First-principles data

- wurtzite Al0.67Sc0.33N with Y on 8.33% of the cation sites, (0001) film at +1% biaxial strain, one quasi-random Al28Sc16Y4N48 cell: r2SCAN+rVV10 CN_eff(Al) 4.0, mean Al bond length 1.922 Å, CN_eff(Sc) 4.1, mean Sc bond length 2.097 Å, CN_eff(Y) 4.2, mean Y bond length 2.226 Å
- zinc and zirconium co-doped AlN, hexagonal BN-like polymorph with planarity enforced, 12.5% and 12.5% of cation sites respectively, σ = 0, single SQS configuration, Al₃₆Zn₆Zr₆N₄₈: r2SCAN+rVV10 CN_eff(Al) 4.4, mean Al bond length 1.948 Å, CN_eff(Zr) 4.7, mean Zr bond length 2.095 Å, CN_eff(Zn) 4.6, mean Zn bond length 2.085 Å
- Ca+Zr co-substituted rocksalt Al₀.₇₅Sc₀.₂₅N (cation-site fractions: 2.08% Ca, 2.08% Zr), σ = 0, single SQS configuration, Al₃₄Sc₁₂ZrCaN₄₈: r2SCAN+rVV10 CN_eff(Al) 5.8, mean Al bond length 2.066 Å, CN_eff(Sc) 5.9, mean Sc bond length 2.161 Å, CN_eff(Ca) 5.9, mean Ca bond length 2.231 Å
- Pca2_1 Hf₀.₅Zr₀.₅O₂:Al with 6.25% Al on the cation sublattice and 1.56% compensating plus 3.12% uncompensated V_O on the O sublattice, σ = 0, single SQS configuration, Hf₁₅Zr₁₅Al₂O₆₁: r2SCAN+rVV10 CN_eff(Al) 5.0, mean Al bond length 1.906 Å, CN_eff(Hf) 6.4, mean Hf bond length 2.125 Å, CN_eff(Zr) 6.4, mean Zr bond length 2.137 Å